According to r2SCAN ΔSCF on HSE06 geometries, an O atom (bonded to 2 Ga at 1.93 to 1.99 Å and 2 Zn at 2.11 Å; 3.9 Å from the defect's centre; 3.9 Å into the amorphous InGaZnO4 from the interface) at N on O's site with added H (charge 0; 0.6 Å into the amorphous InGaZnO4 from the interface) in a stack of amorphous SiO2 on amorphous InGaZnO4 (model 2) (remark: atoms' shifts narrowly missed their lab check; one small model of the interface) has an O 1s CLS vs. the same atom with the defect absent of -0.02 eV.